Simulation summary

Within G0W0@ωB97X-D3(BJ)//ωB97X-D3(BJ), gaseous Y(NH2)(NEtMe)2 (name: amidobis(ethylmethylamido)yttrium) (remark: not checked against measurements) is found to have an E_B of occupied level 7 (numbered from the HOMO, degenerate levels grouped) of 12.1 eV, an E_B of occupied level 8 (numbered from the HOMO, degenerate levels grouped) of 12.5 eV, an E_B of occupied level 9 (numbered from the HOMO, degenerate levels grouped) of 13.2 eV, an E_B of occupied level 10 (numbered from the HOMO, degenerate levels grouped) of 14.2 eV, an E_B of occupied level 11 (numbered from the HOMO, degenerate levels grouped) of 14.4 eV and an E_B of occupied level 12 (numbered from the HOMO, degenerate levels grouped) of 14.9 eV.
Within HSE06-D3//r2SCAN+rVV10, H2Se adsorbed on the clean m-HfO2(-111) surface (not dissociated, surface concentration 0.76E14 cm-2) (remark: not checked against measurements; at best metastable, as a reacted form is lower in r2SCAN+rVV10) is found to have an adsorption energy, defined as E(adsorbate/surface) − E(surface) − E(free adsorbate) of -0.76 eV.
Within r2SCAN-D4/SMD//B3LYP-D4, Ge-H oxidation of GeH(GeH3)(OH)-H (Ge cluster model) by H2O2(aq) (1 M etchant, +3 explicit H2O, multi-step oxidation) (remark: this method missed its lab check) is found to have a ΔG(separated reactants → reactant complex) at 25 °C of 17.1 kJ mol⁻¹, a G_rel of the 1st TS (Ge–O formation with 2-fold H transfer, 25 °C, separated reactants as reference) of 74.9 kJ mol⁻¹, a free energy ΔG of the reaction intermediate referenced to infinitely separated reactants (adduct, 25 °C) of 74.0 kJ mol⁻¹, a ΔG(TS2) vs. separated reactants (H–O forming, Ge–H and O–O breaking, 25 °C) of 115.2 kJ mol⁻¹ and a ΔG(separated reactants → product complex) at 25 °C of -366.7 kJ mol⁻¹.
Within harmonic transition-state theory on rev-vdW-DF2, the reaction Rh(C2H4)2(acac)* → Rh(C2H4)(acac)* + C2H4* on Rh(111) precovered with 7.6 CO per nm² (1.57 nm² cell, acac: acetylacetonate) (remark: this method missed its lab check on clean surfaces' barriers; the barrier may be far too high, as the path may not begin at the reactant's lowest pose; a lower path may have been missed; any barrier to entering the layer is left out; no saddle was found on the path; may be too fast, as any rise to the separated fragments isn't counted) is found to have a log₁₀ of the reaction probability per gas-surface collision at 300 °C, without blocking by the layer of 0.0.
Within DFT-r2SCAN, an O atom (bonded to 2 Ga and 1 Zn; 2.92 Å from the defect) at an O vacancy holding one H (charge -1; as H on metal; the missing O was bonded to 3 Ga; nearest metals Ga at 1.9 Å, Ga at 2.0 Å, Ga at 2.5 Å, Ga at 2.9 Å and Zn at 3.0 Å) in a-Ga-Zn-O (cation ratio Ga:Zn = 5:1) (remark: not checked against measurements; a learned potential made the glass; metals trap two of the electrons; includes a lasting rearrangement of the glass; without the cell's charged background, about 0.2 eV higher per unit of positive charge; with the core hole its sign may differ) is found to have an O 1s XPS binding energy shift (initial-state approximation) referenced to the mean of all O sites in the defect-free film of -0.76 eV and a defect-induced initial-state shift in the O 1s binding energy of the same atom of -0.12 eV.
the aqueous SiF3-OSi(OH)2F + HF + H3O⁺ reaction (Si–O cleavage, SiO2 cluster model) (3 additional explicit water molecules, 1 M preassociated etchant, associative pathway) was studied in LC-ωPBE-D3(BJ)/SMD//B3LYP-D4 (remark: this method missed its lab check), where its Gibbs free energy change at 25 °C on going from the separated reactants to transition state 4 (breaking of the Si-O bond) equals 38.3 kJ mol⁻¹ and its ΔG(separated reactants → product complex) at 25 °C equals 31.6 kJ mol⁻¹.
rhodium interstitial in amorphous Ga2O3 (q = -1, midgap Fermi level, mean over the most stable site in each supercell) was studied in PBEsol on r2SCAN geometries (remark: not checked against measurements; a learned potential made the glass; charge or spin leaves the guest in some cells; this method may prefer other sites), where its solution energy with bulk rhodium as the reference state equals 3.02 eV and its incorporation energy relative to an isolated Rh atom equals -3.65 eV.
the thermal ALD cycle WO2Cl2 → purge → SiH2I2 → purge for WSi2 on Si-terminated WSi2(112) of the tetragonal phase (doses: 10 Pa for 2 s then 100 Pa for 10 s, with 5 s purges) was studied in a mean-field microkinetic model on rev-vdW-DF2 (worse than guessing on published processes) (remark: this model missed its lab check; some by-products' volatility is assumed; saturation is unsure, as dense layers rebuild the surface; no growth of WSi2, with solid SiO2 favoured; that may be false, as this functional puts deposition too far uphill), where its net growth per cycle of silicon at a deposition temperature of 100 °C equals 0.011 atoms/nm², its net growth per cycle of tungsten at a deposition temperature of 100 °C equals 0.00 atoms/nm², its net growth per cycle of silicon at a deposition temperature of 200 °C equals 0.0056 atoms/nm² and its net growth per cycle of tungsten at a deposition temperature of 200 °C equals 0.00 atoms/nm².
Within HISS, a substitutional Ni impurity at the Zr site (NiZr) in monoclinic zirconium(IV) oxide (N↑ − N↓ equivalent to 2 μB at q = 0 and 1 μB at q = -1) (remark: the same atoms are lower as another defect; a lower electronic state was found; the host also self-traps holes; such values missed their lab check) is found to have a classical (Franck-Condon) emission energy for radiative hole capture at charge -1 of 0.14 eV and a vertical optical ionization energy, hole to the valence band, initial charge state 0 of 3.12 eV.
Within LAK on r2SCAN geometries, an O atom (bonded to 2 In and 1 Ga; 2.80 Å from the defect) at interstitial H (charge -1; as H on metal; nearest metals Ga at 1.5 Å, Ga at 2.8 Å, Ga at 3.0 Å, Ga at 3.3 Å and In at 3.4 Å) in amorphous In-Ga oxide (In:Ga = 1:2) (remark: such values missed their lab check; a learned potential made the glass; usually not the lowest form at this charge) is found to have a ¹⁷O quadrupole coupling constant (C_Q) of 5.07 MHz.
Within optB88-vdW//rev-vdW-DF2, adsorbed HCO on Ru(0001) with preadsorbed C2H5 at 4.9 per nm² (supercell area of 1.02 nm²) (remark: the same calculation in rev-vdW-DF2 missed its lab check on clean surfaces; the layer has a lower arrangement that the search missed; the search may have missed a lower arrangement of the layer) is found to have a reaction energy to form it from the gases CH4, H2O and H2 of 1.21 eV.
Within BEEF-vdW on rescaled rev-vdW-DF2 geometries, outward diffusion of H at the Pt(111) surface (the most weakly bound atom of an adsorbed layer of 10.6 H atoms/nm² (5 per cell), with the others left on the surface, from its most stable site up to 2.15 Å deep to that on the surface) (remark: not checked against measurements) is found to have an E_a (overall, without ZPE) of 0.12 eV.
Within DFT-r2SCAN, an Cu atom replacing Si at the coincident-lattice interface between orthorhombic Pnma NiSi(010) and TaN(0001) of WC structure type with Ta termination (solute substitution for Si at a distance of 1.0 Å from the interface plane, one solute per 1.42 nm², 5:19 surface-cell coincidence, 7.4° rotation, strain on TaN 3.5% and -3%) (remark: not checked against measurements; an idealized interface, with no sites tried inside the TaN) is found to have a ΔE_seg from a substitutional site in bulk NiSi (negative = attractive) of -0.44 eV.
wurtzite ZnO with 4.17% Mn on the cation sublattice (zero external stress, random alloy modelled by one Zn46Mn2O48 SQS) was studied in DFT-HSE06 (remark: the same calculation in r2SCAN+rVV10 missed its lab check), where its ε∞ (E ⊥ c) equals 3.74 and its high-frequency relative permittivity ε_∞ along c equals 3.79.
Within ωB97M-V//ωB97X-D3(BJ), the gas-phase ion-pair formation e⁻ + ScCp2Br → ScCpBr⁺ + Cp⁻ + e⁻ (remark: not checked against measurements) is found to have an E_th (thermochemical, 0 K) of 8.46 eV.
Within ωB97M-V/SMD//B3LYP-D4 with no outer waters, the aqueous conversion of [As(H2SiO4)(OH)2]⁻ (trigonal pyramidal, singlet, ligand bound by 1 O, protonated at O ×2) to [AsO(H3SiO4)(OH)]⁻ (trigonal pyramidal, singlet, ligand bound by 1 O, protonated at O ×3) (balanced by liquid water; ligand, in any protonation state: silicate) (remark: not checked against measurements) is found to have a standard Gibbs energy difference (products − reactants) at 25 °C of -2.3 kJ mol⁻¹.
Within PBE0-D3(BJ)/SMD//B3LYP-D4, neutral Zn–Se bond hydrolysis in Zn(OH)(H2O)2–SeH (ZnSe cluster model) in water (+3 explicit H2O, pure H2O, hydrolysis) (remark: this method missed its lab check; the metal has fewer neighbors than in many solids, so may react far more easily than its film; the metal may hold too few waters; ωB97M-V's barriers on metals are below measured ones) is found to have an activation free energy at 25 °C (largest rise from the reactants or any earlier minimum) of 57.4 kJ mol⁻¹ and a log10 of the Eyring rate constant per bond (s⁻¹) in pure water at 25 °C of 2.7.
Within DFT-r2SCAN, the Hf–vacancy complex (HfY–VO) in cubic yttrium sesquioxide (space group Ia-3, No. 206) (charge -1, on the Y site with 6 O at 2.25 to 2.33 Å, atom: Y with 5 O at 2.26 to 2.33 Å, 2.3 Å from the defect) (remark: the vacancy's electrons may be shared out unevenly) is found to have a ground-state q_Bader(Y) of 1.61 e and a shift in the QTAIM atomic charge of Y from its value in the defect-free crystal of -0.60 e.
A substitutional Rh impurity at the Hf site (RhHf) in HfZrO4 (hafnium zirconate) (space group P-1, No. 2) (ordered structure, atoms exchanged with the bulk elements) was studied in rev-vdW-DF2 with HSE06 band edges (remark: not checked against measurements), where its formation energy ΔE_f with the Fermi level at the center of the bandgap equals 9.26 eV and its equilibrium charge state for a mid-gap Fermi level equals -1 e.
Within r2SCAN+rVV10, polar orthorhombic (Pca21) Hf0.5Zr0.5O2 with Sr on 6.25% of the cation sites and compensating vacancies on 3.12% of the O sites ((111) film at -2% biaxial strain, one quasi-random Hf15Zr15Sr2O62 cell, uniform polarization reversal through the tetragonal structure) (remark: not checked against measurements; the tetragonal structure is distorted; the reversed state isn't stable) is found to have a barrier height to the tetragonal (t) phase of 29.9 meV per formula unit.
Interstitial O next to a vacancy of Lu in Al2Lu (space group Fd-3m) was studied in r2SCAN + defect scattering theory (remark: not checked against measurements), where its residual resistivity per atomic percent in the dilute limit equals 41.2 μΩ cm per at.%.
CH3NH(a) → CH2NH(a) + H(a) on RuAl(110)-Al/Ru was studied in rev-vdW-DF2 (remark: this method missed its lab check), where its transition-state energy relative to the adsorbed reactant equals 0.47 eV.
Within DFT-HSE06, a substitutional S impurity at the N site (SN) in AlN (aluminium nitride) (charge 0, spin 1/2, about Cs symmetry, nucleus: N with 4 Al at 1.88 to 1.89 Å, 1.89 Å from the atom with the most spin) is found to have an a_iso(¹⁴N) of 25.1 MHz, an axial part b of the ¹⁴N hyperfine interaction (A∥ = a_iso + 2b) of 1.22 MHz, a ¹⁴N NQCC of -0.36 MHz, an asymmetry parameter of the electric-field-gradient (EFG) tensor of 0.02, an integrated spin magnetization in the atom's Voronoi volume of 0.037 electrons and a s-orbital spin population in the atom's PAW sphere of 0.008 electrons.
Within DFT-HSE06, amorphous indium gallium oxide (In:Ga = 1:1 in atomic ratio) with interstitial fluorine (mean over 4 sites with 3 In around the defect's anion) (remark: a learned potential made the glass; not checked against measurements; a lower hop is often missed; one hop doesn't show how mobile it is) is found to have a minimum migration barrier for a single F hop in the -1 charge state of 0.79 eV.